Calculated properties

Calculations on an As atom occupying a C lattice site (As_C) in beta-carborundum with HSE06 yield a distance from the As atom to its nearest neighbour, Si (charge +1) of 2.19 Å and a displacement of the As atom from the lattice site (charge +1) of 0.00 Å.